Computed values

Task: estimate the ωB97M-V without VV10//ωB97X-D3(BJ) result for gaseous SOBr (name: bromooxosulfur).
Answer: dipole moment μ 1.56 D

Task: estimate the PBE0-D3(BJ) result for gaseous [VF4]2 (remark: a ground state's spin is unsure).
Answer: μ 0.03 D, highest occupied molecular orbital (HOMO) energy -9.18 eV, theoretical ΔE_HOMO-LUMO 4.25 eV, zero-point vibrational energy 54.4 kJ/mol, S°(298 K) 472 J/(mol K) and harmonic frequency of the mode with the highest IR intensity 825 1/cm

Q: What does scalar-relativistic r²SCAN give for an isolated pair of neutral Zr and Mo atoms (lowest electronic state found, positive if the Mo end is positive)?
A: The permanent dipole moment (PDM) at R = 1.3 Å is -0.18 D, the permanent dipole moment (PDM) at R = 1.4 Å is -0.47 D, the permanent dipole moment (PDM) at R = 1.5 Å is -0.78 D, the permanent dipole moment (PDM) at R = 1.6 Å is -1.07 D, the permanent dipole moment (PDM) at R = 1.8 Å is -1.08 D and the permanent dipole moment (PDM) at R = 2 Å is -0.67 D.

Task: estimate the PBE0-D3(BJ) result for gaseous VOF3.
Answer: μ 0.31 D, highest occupied molecular orbital (HOMO) energy -11.42 eV, theoretical ΔE_HOMO-LUMO 7.45 eV, zero-point vibrational energy 29.2 kJ/mol, S°(298 K) 308 J/(mol K) and harmonic frequency of the mode with the highest IR intensity 824 1/cm

Task: estimate the scalar-relativistic r²SCAN result for a free pair of neutral technetium and platinum atoms (lowest-energy state found, μ > 0 for Pt(δ+) polarity).
Answer: permanent dipole moment (PDM) at R = 0.9 Å -1.34 D, permanent dipole moment (PDM) at R = 1 Å -3.59 D, permanent dipole moment (PDM) at R = 1.1 Å -3.73 D, permanent dipole moment (PDM) at R = 1.2 Å 0.77 D, permanent dipole moment (PDM) at R = 1.3 Å 0.92 D and permanent dipole moment (PDM) at R = 1.4 Å 1.03 D

Task: estimate the ωB97X-D3(BJ) result for gaseous RhH(NH2)Cl(PF3)2.
Answer: μ 4.02 D

Task: estimate the ωB97M-V without VV10//ωB97X-D3(BJ) result for gaseous C6F14 (name: perfluorohexane).
Answer: dipole moment μ 0.06 D and mean static electronic polarisability 12.8 Å³

Q: What does PBE0-D3(BJ) give for gaseous SiF3(acac) (acac: acetylacetonato)?
A: The μ is 7.74 D, the highest occupied molecular orbital (HOMO) energy is -8.13 eV, the theoretical ΔE_HOMO-LUMO is 5.65 eV, the zero-point vibrational energy is 325.2 kJ/mol, the S°(298 K) is 445 J/(mol K) and the harmonic frequency of the mode with the highest IR intensity is 1603 1/cm.